Calculations on Ca₂PtRh₃ in R3̄m with r2SCAN meta-GGA yield a formation energy of -0.63 eV/atom.

With r2SCAN meta-GGA, we obtain for AlB3N4 in P-4m2 (at 6 GPa) a change in volume of -1.753 %.

With PET-MAD-S 1.6 (machine-learned potential), we obtain for CaHe₂TiF₆ in Fm3̄m a formation energy of -3.09 eV/atom.

With HSE06 hybrid DFT, we obtain for SrSnSe2 in Cm a formation energy of -1.34 eV/atom.